DFT results

compound; space group; case; functional; remark; result
Mn2Cu2Cd2AlIn; P4mm, no. 99; (1+1) SL; PBEsol; -; net spin moment 0.74 μB/atom
HfCl4; P2/c, no. 13; -; r2SCAN; doubtful; hole effective mass (harmonic mean over directions) 1.724 m_e
InSe; -; isolated sheet, two stacked monolayers, same orientation, selenium over hollow sites; r2SCAN; -; ionization energy 5.91 eV
Cs2WBr3Cl3; R3m, no. 160; (1+1) SL; PBEsol; -; "density ρ 4.726 g cm⁻³; ⟨dNN⟩ 2.704 angstrom; lattice constant a 7.355 angstrom; cell parameter along the c axis 17.90 angstrom; mean nearest-neighbour distance of Cl 2.362 angstrom; mean nearest-neighbour distance of Br 2.520 angstrom"
CoNiCu2; P3m1; -; r2SCAN; -; net spin moment 0.62 μB/atom
YNbN2S; P-6m2, no. 187; -; PBEsol; -; V/N 14.5 Å3/atom
Fe2NiPtB4; Pm, no. 6; (1+1) SL; PBEsol; -; V/N 8.4 Å3/atom
WSeTe; -; isolated sheet; LDA; doubtful; ionization energy 4.88 eV
AgAuO; Cmme, no. 67; -; PBEsol; -; "lattice constant a 6.367 angstrom; unit-cell parameter b 7.594 angstrom; cell parameter along the c axis 4.242 angstrom; density ρ 10.39 g cm⁻³; ⟨dNN⟩ 2.034 angstrom; average distance from Ag to its 2 nearest neighbors 2.106 angstrom"
TaNbCN; P3m1, no. 156; (4+4) SL; r2SCAN; -; N(E) within ~0.4 eV of EF 0.327 states/eV per atom
In2TeSe; -; isolated sheet, bilayer, 180° twist, Se on top of In; PBE+D3(BJ); doubtful; ionization energy 5.10 eV
In2Ga2P2SbAs; P3m1, no. 156; (1+1) SL; PBEsol; doubtful; "elastic stiffness coefficient c44 23.36 GPa; VRH Poisson's ratio 0.283; HV (empirical estimate) 4.591 GPa; longitudinal wave velocity of the polycrystalline aggregate 4.430 km s⁻¹; speed of sound (shear waves, polycrystal) 2.436 km s⁻¹; θD from the mean sound velocity 274.9 K"
InGaTe2; -; isolated sheet; PET-MAD-S 1.6+D3(BJ) (machine-learned potential); -; formation energy -0.37 eV per atom
WMoSe2Te2; P3m1, no. 156; -; LDA; -; computed electronic band gap 0.59 eV
WMoSe4; P-6m2; -; r2SCAN+rVV10; -; bulk elastic modulus 51 GPa
CdCl2; -; isolated sheet, bilayer, 180° twist, Cl on top of Cd; rev-vdW-DF2; -; computed smallest direct gap 3.567 eV